formula	space group	case	functional	remark	result
Nb3Ru4Cu	I4/mmm	(001) in-plane biaxial strain of -2.4%	DFT-HSE06	-	D(E) averaged from about 0.2 eV below to about 0.2 eV above EF 0.193 states/eV per atom
CaAgCuSi2	I-4m2	at 1.5 GPa	DFT-HSE06	-	D(E) averaged from about 0.2 eV below to about 0.2 eV above EF 0.246 states/eV per atom
Nb4N5	I4/m	uniaxial [100] strain of +1.5%	v2-sregTM	-	D(E) averaged from about 0.2 eV below to about 0.2 eV above EF 0.228 states/eV per atom
Nb2Pd	I4/mcm	-	HISS	doubtful: the average over energy may be far from the value at the Fermi level itself, and can even change the other way	D(E) averaged from about 0.2 eV below to about 0.2 eV above EF 0.800 states/eV per atom
Zr2PtPdAl2	P-6m2	constrained to the Zr2PtPdGa2 lattice	DFT-r2SCAN	-	D(E) averaged from about 0.2 eV below to about 0.2 eV above EF 0.676 states/eV per atom; direction-averaged Drude plasma frequency 5.019 eV; Drude ħω_p (ab-plane component) 3.438 eV; c-axis Drude plasma frequency 7.207 eV; (ρλ)_avg over directions 10.01 10⁻¹⁶ Ω m²; bulk resistivity × MFP, basal plane 21.68 10⁻¹⁶ Ω m²
YTiIr2	P4/mmm	-	vdW-DF-cx	-	D(E) averaged from about 0.2 eV below to about 0.2 eV above EF 0.806 states/eV per atom; average electron speed at the Fermi level 3.143 10⁵ m/s
Ta2VCN2	Cm	-	revTPSS	-	D(E) averaged from about 0.2 eV below to about 0.2 eV above EF 0.549 states/eV per atom
Rh5Zn	P4/mmm	+2.4% biaxial strain in the (001) plane, other dimensions held	DFT-r2SCAN	-	D(E) averaged from about 0.2 eV below to about 0.2 eV above EF 1.319 states/eV per atom; energy difference ΔE with respect to the unstrained lattice 25.57 meV per atom; ⟨σ∥⟩ (tension positive) 11.56 GPa
TaWGeSi3	P4mm	-	DFT-r2SCAN	-	D(E) averaged from about 0.2 eV below to about 0.2 eV above EF 0.210 states/eV per atom; direction-averaged Drude plasma frequency 3.958 eV; Drude ħω_p (ab-plane component) 4.563 eV; c-axis Drude plasma frequency 2.312 eV; (ρλ)_avg over directions 22.05 10⁻¹⁶ Ω m²; bulk resistivity × MFP, basal plane 16.77 10⁻¹⁶ Ω m²
AgIr7	P4/mmm	-	r2SCAN+SOC	-	D(E) averaged from about 0.2 eV below to about 0.2 eV above EF 0.838 states/eV per atom
Ag5SnSb	P4/mmm	-	vdW-DF3-opt1	-	D(E) averaged from about 0.2 eV below to about 0.2 eV above EF 0.290 states/eV per atom
Zr2TiNbN4	P3m1	-	DFT-r2SCAN	-	D(E) averaged from about 0.2 eV below to about 0.2 eV above EF 0.401 states/eV per atom
TaPd	P4/nmm	(001) in-plane biaxial strain of +3%	DFT-HSE06	-	D(E) averaged from about 0.2 eV below to about 0.2 eV above EF 0.358 states/eV per atom; average electron speed at the Fermi level 6.052 10⁵ m/s; energy difference ΔE with respect to the unstrained lattice 27.87 meV per atom; ⟨σ∥⟩ (tension positive) 8.991 GPa
Nb2BSb	P63/mmc	constrained to the Nb2BAs lattice	DFT-HSE06	-	D(E) averaged from about 0.2 eV below to about 0.2 eV above EF 0.232 states/eV per atom
ordered TiS0.5SeTe0.5	P3m1	-	rVV10	-	D(E) averaged from about 0.2 eV below to about 0.2 eV above EF 0.413 states/eV per atom; Voigt–Reuss–Hill shear modulus 17.99 GPa; polycrystalline Young's modulus (Hill) 46.23 GPa; second-order elastic constant C11 97.59 GPa; second-order elastic constant C12 27.29 GPa; second-order elastic constant C13 14.17 GPa
ordered Ge0.5SiSn0.5C	P3m1	-	DFT-HSE06	-	D(E) averaged from about 0.2 eV below to about 0.2 eV above EF 0.095 states/eV per atom
LaAgTe	P4/nmm	uniaxial [100] strain of +1.5%	DFT-HSE06	-	D(E) averaged from about 0.2 eV below to about 0.2 eV above EF 0.212 states/eV per atom; energy difference ΔE with respect to the unstrained lattice 0.855 meV per atom; σ (uniaxial, tension positive) 0.612 GPa
HfTaAg	P4/nmm	-	LAK	-	D(E) averaged from about 0.2 eV below to about 0.2 eV above EF 0.851 states/eV per atom
TiTaAl6	C2/m	-	DFT (LDA)	-	D(E) averaged from about 0.2 eV below to about 0.2 eV above EF 0.320 states/eV per atom
SrCu2Sn2	C2/m	uniaxial [001] strain of -1%	r2SCAN-L	-	D(E) averaged from about 0.2 eV below to about 0.2 eV above EF 0.415 states/eV per atom
ordered Ta0.25Nb0.75Mo	Pmm2	-	r2SCAN+D3(BJ)-ATM	-	D(E) averaged from about 0.2 eV below to about 0.2 eV above EF 0.948 states/eV per atom
LaFeGe3	I4mm	(001) in-plane biaxial strain of -1.5%	DFT-HSE06	-	D(E) averaged from about 0.2 eV below to about 0.2 eV above EF 0.316 states/eV per atom; energy difference ΔE with respect to the unstrained lattice 5.452 meV per atom; ⟨σ∥⟩ (tension positive) -3.252 GPa
ScZr2MgN	P4/mmm	-	DFT-HSE06	-	D(E) averaged from about 0.2 eV below to about 0.2 eV above EF 0.356 states/eV per atom; Voigt–Reuss–Hill shear modulus 89.47 GPa; polycrystalline Young's modulus (Hill) 216.5 GPa; second-order elastic constant C11 260.4 GPa; second-order elastic constant C12 74.67 GPa; second-order elastic constant C13 61.78 GPa
ordered Mn3In0.5Ga0.5C	Fm-3m	uniaxial [001] strain of +2%	SCAN+rVV10	-	D(E) averaged from about 0.2 eV below to about 0.2 eV above EF 0.451 states/eV per atom; degree of spin polarisation around EF -48.44 %; maximum site-projected spin moment 3.438 μB
MgSc2CAs	P4/mmm	-	DFT-HSE06	-	D(E) averaged from about 0.2 eV below to about 0.2 eV above EF 0.318 states/eV per atom; Voigt–Reuss–Hill shear modulus 80.41 GPa; polycrystalline Young's modulus (Hill) 191.8 GPa; second-order elastic constant C11 234.5 GPa; second-order elastic constant C12 46.63 GPa; second-order elastic constant C13 41.09 GPa
MoGe2C3	P3m1	constrained to the MoSi2C3 lattice	DFT-HSE06	-	D(E) averaged from about 0.2 eV below to about 0.2 eV above EF 0.137 states/eV per atom
TlCoCl3	P63/mmc	(10-10) in-plane biaxial strain of -1.6%	DFT-PBEsol	-	D(E) averaged from about 0.2 eV below to about 0.2 eV above EF 0.931 states/eV per atom; degree of spin polarisation around EF -81.62 %; maximum site-projected spin moment 2.411 μB; energy difference ΔE with respect to the unstrained lattice 2.123 meV per atom; ⟨σ∥⟩ (tension positive) -0.903 GPa
Mn2FeCo	Pmm2	at 4 GPa	DFT-HSE06	-	D(E) averaged from about 0.2 eV below to about 0.2 eV above EF 0.622 states/eV per atom; average electron speed at the Fermi level 4.698 10⁵ m/s
TaTi3CN3	P-6m2	-	optB86b-vdW	doubtful	D(E) averaged from about 0.2 eV below to about 0.2 eV above EF 0.486 states/eV per atom
LaYPd4Al2	P-6m2	-	PBEsol+SOC	-	D(E) averaged from about 0.2 eV below to about 0.2 eV above EF 0.536 states/eV per atom
LaScS2	P4/mmm	on the lattice of LaYS2	r2SCAN+rVV10	-	D(E) averaged from about 0.2 eV below to about 0.2 eV above EF 0.690 states/eV per atom; average electron speed at the Fermi level 5.365 10⁵ m/s
ordered Ta0.5Nb0.5Mo3	P4/mmm	-	MS0	-	D(E) averaged from about 0.2 eV below to about 0.2 eV above EF 0.478 states/eV per atom